## Ta₄VC₅ in Immm, orthorhombic, (010) surface, 6.6 Å thin film
GGA-PBE results
density of states within about 0.2 eV of the Fermi energy: 0.366 states/eV per atom

## CoPtGeSi in P21, (100) surface, 8.9 Å film
GGA-PBE results
density of states within about 0.2 eV of the Fermi energy: 0.343 states/eV per atom

## BeSiCTe in R3m, rhombohedral
DFT-LDA results
density of states within about 0.2 eV of the Fermi energy: 0.197 states/eV per atom
mean Fermi speed: 6.167 10⁵ m/s

## Sn₃Ge in C2/c, monoclinic, (001) surface, 4.0 Å thin film
WC results
remark: doubtful
density of states within about 0.2 eV of the Fermi energy: 0.115 states/eV per atom

## Mg in Fm-3m, (311) surface, 5.4 Å film
PBEsol+D3(BJ) results
remark: doubtful
density of states within about 0.2 eV of the Fermi energy: 0.719 states/eV per atom

## Fe, (0001) film, about 10 Å thick, with Ni for the outermost Fe
GGA-PBEsol results
remark: doubtful
density of states within about 0.2 eV of the Fermi energy: 1.491 states/eV per atom
electron spin polarization in an energy window around E_F: -17.56 %
maximum site-projected spin moment: 1.375 μ_B

## AlB2-type vanadium diboride in P6/mmm, hexagonal, (11-20) surface, 9.0 Å thin film
r²SCAN results
density of states within about 0.2 eV of the Fermi energy: 0.414 states/eV per atom

## NbNiSi in P4₂/mmc, tetragonal, (101) surface, 9.9 Å thin film
GGA-PBE results
density of states within about 0.2 eV of the Fermi energy: 0.970 states/eV per atom

## CuFeOSe in P3m1, trigonal
GGA-PBE results
remark: not the ground state
density of states within about 0.2 eV of the Fermi energy: 0.651 states/eV per atom
mean Fermi speed: 2.185 10⁵ m/s
electron spin polarization in an energy window around E_F: -51.88 %
maximum site-projected spin moment: 3.279 μ_B

## Ag₃Al in Pmmn, orthorhombic
r2SCAN+rVV10 results
density of states within about 0.2 eV of the Fermi energy: 0.295 states/eV per atom

## TiMo in Cmmm, orthorhombic, (010) surface, 13.9 Å thin film
WC results
density of states within about 0.2 eV of the Fermi energy: 1.161 states/eV per atom

## niobium disulphide (NbS₂) in R-3m, rhombohedral, atomically thin sheet, 2-layer stack
DFT-LDA results
density of states within about 0.2 eV of the Fermi energy: 0.570 states/eV per atom

## fcc cobalt, (111) surface, 10.2 Å thin film
DFT-LDA results
density of states within about 0.2 eV of the Fermi energy: 1.214 states/eV per atom
electron spin polarization in an energy window around E_F: -72.64 %
maximum site-projected spin moment: 1.729 μ_B

## 1T-PtSe2 in P-3m1, sheet, 4 layers
optB88-vdW results
remark: doubtful
density of states within about 0.2 eV of the Fermi energy: 0.174 states/eV per atom

## Li₄Mg₂AuGa in R3m, rhombohedral, (11-20) surface, 6.9 Å thin film
GGA-PBE results
remark: doubtful
density of states within about 0.2 eV of the Fermi energy: 0.491 states/eV per atom

## Ta₂AsP in Imm2, orthorhombic, (010) surface, 6.8 Å thin film
GGA-PBE results
density of states within about 0.2 eV of the Fermi energy: 0.536 states/eV per atom